Simulation summary

Within ωB97M-V/SMD//B3LYP-D4, TS1 of aqueous Si-N bond scission by H2O in the SiN cluster model Si(NH$_{2}$)$_{2}$(OH)-NHSiH$_{3}$ (no further explicit waters, etchant at 1 mol/L, associative path; at this point: Si-O forms and H transfer) is found to have a Wiberg bond index of the Si–N bond to the leaving group of 0.77, an IAO charge on the central Si atom of 1.80 e, an IAO-derived partial atomic charge on the N being displaced of -1.21 e and a forming-bond Si–O Wiberg index of 0.15. the earliest transition state on the aqueous acid-hydrolysis path with H$_{3}$O⁺ for the Si-N bond of the silicon nitride cluster Si(NH$_{2}$)$_{2}$(OH)-NHSiH$_{3}$ (2 further explicit waters, etchant at 1 mol/L, associative path; at this point: Si-O forms) was studied in ωB97M-V/SMD//B3LYP-D4, where its Wiberg bond index of the Si–N bond to the leaving group equals 0.80, its IAO charge on the central Si atom equals 1.81 e, its IAO-derived partial atomic charge on the N being displaced equals -1.20 e and its forming-bond Si–O Wiberg index equals 0.16. Within ωB97M-V/SMD//B3LYP-D4, the second intermediate in the aqueous cleavage of the Si-N bond of Si(NH2)2(OH)-N(SiH3)2 (a cluster model of silicon nitride) by F⁻ with NH4⁺ (3 further explicit waters, etchant at 1 mol/L, its parts already together, associative path; at this point: adduct) is found to have a Wiberg bond index of the Si–N bond to the leaving group of 0.67, an IAO charge on the central Si atom of 1.84 e, an IAO-derived partial atomic charge on the N being displaced of -1.35 e and a WBI of the newly formed Si–F bond of 0.57. Within ωB97M-V/SMD//B3LYP-D4, the second intermediate in the aqueous cleavage of the Si-N bond of Si(NH2)F2-NHSiH3 (a cluster model of silicon nitride) by OH⁻ with N(CH3)4⁺ (3 further explicit waters, etchant at 1 mol/L, its parts already together, associative path; at this point: adduct) is found to have a Wiberg bond index of the Si–N bond to the leaving group of 0.39, an IAO charge on the central Si atom of 1.89 e, an IAO-derived partial atomic charge on the N being displaced of -0.96 e and a WBI of the newly formed Si–O bond of 0.77. Within ωB97M-V/SMD//B3LYP-D4, the first transition state in the aqueous cleavage of the Si-N bond of Si(NH2)(OH)2-NHSiH3 (a cluster model of silicon nitride) by H2F3⁻ (3 further explicit waters, etchant at 1 mol/L, associative path; at this point: Si-F forms) is found to have a Wiberg bond index of the Si–N bond to the leaving group of 0.82, an IAO charge on the central Si atom of 1.86 e, an IAO-derived partial atomic charge on the N being displaced of -1.18 e and a forming-bond Si–F Wiberg index of 0.15. Within ωB97M-V/SMD//B3LYP-D4, the sixth transition state in the aqueous cleavage of the Si-N bond of Si(NH2)F2-N(SiH3)2 (a cluster model of silicon nitride) by HO2⁻ (keeping its O-O bond) (3 further explicit waters, etchant at 1 mol/L, associative path; at this point: Si-N breaks) is found to have a Wiberg bond index of the Si–N bond to the leaving group of 0.22, an IAO charge on the central Si atom of 1.88 e and an IAO-derived partial atomic charge on the N being displaced of -1.15 e. Within ωB97M-V/SMD//B3LYP-D4, TS3 for Si–N cleavage in Si(NH$_{2}$)F$_{2}$-N(SiH$_{3}$)$_{2}$ (Si3N4 cluster model) by H$_{2}$PO$_{4}$⁻ in water (3 further explicit waters, etchant at 1 mol/L, associative path; at this point: Si-O forms) is found to have a Wiberg bond index of the Si–N bond to the leaving group of 0.72, an IAO charge on the central Si atom of 1.89 e, an IAO-derived partial atomic charge on the N being displaced of -1.33 e and a forming-bond Si–O Wiberg index of 0.05. Within ωB97M-V/SMD//B3LYP-D4, the fifth intermediate in the aqueous cleavage of the Si-N bond of Si(NH2)2(OH)-NHSiH3 (a cluster model of silicon nitride) by acid hydrolysis with H3O⁺ (6 further explicit waters, etchant at 1 mol/L, associative path; at this point: adduct) is found to have a Wiberg bond index of the Si–N bond to the leaving group of 0.53, an IAO charge on the central Si atom of 1.77 e and an IAO-derived partial atomic charge on the N being displaced of -0.98 e. the sixth transition state in the aqueous cleavage of the Si-N bond of Si(OSiH3)(NH2)2-NHSiH3 (a cluster model of silicon oxynitride) by H3PO4 with H3O⁺ (3 further explicit waters, etchant at 1 mol/L, its parts already together, associative path; at this point: Si-O forms) was studied in ωB97M-V/SMD//B3LYP-D4, where its Wiberg bond index of the Si–N bond to the leaving group equals 0.52, its IAO charge on the central Si atom equals 1.81 e, its IAO-derived partial atomic charge on the N being displaced equals -0.95 e and its forming-bond Si–O Wiberg index equals 0.06. Within ωB97M-V/SMD//B3LYP-D4, the first transition state in the aqueous cleavage of the Si-N bond of Si(SiH3)3-NHSiH3 (a cluster model of silicon-rich nitride) by F⁻ (3 further explicit waters, etchant at 1 mol/L, associative path; at this point: Si-F forms) is found to have a Wiberg bond index of the Si–N bond to the leaving group of 0.77, an IAO charge on the central Si atom of 0.56 e, an IAO-derived partial atomic charge on the N being displaced of -1.13 e and a forming-bond Si–F Wiberg index of 0.18. Within ωB97M-V/SMD//B3LYP-D4, the second transition state in the aqueous cleavage of the Si-N bond of Si(NHSiH3)2(NH2)-NH2 (a cluster model of silicon nitride) by HO2⁻ (keeping its O-O bond) (3 further explicit waters, etchant at 1 mol/L, associative path; at this point: H transfer) is found to have a Wiberg bond index of the Si–N bond to the leaving group of 0.73, an IAO charge on the central Si atom of 1.69 e and an IAO-derived partial atomic charge on the N being displaced of -1.00 e. Within ωB97M-V/SMD//B3LYP-D4, the fourth intermediate in the aqueous cleavage of the Si-N bond of Si(NH2)2(OH)-NH2 (a cluster model of silicon nitride) by F⁻ (3 further explicit waters, etchant at 1 mol/L, associative path; at this point: adduct) is found to have a Wiberg bond index of the Si–N bond to the leaving group of 0.69, an IAO charge on the central Si atom of 1.78 e, an IAO-derived partial atomic charge on the N being displaced of -1.02 e and a WBI of the newly formed Si–F bond of 0.47.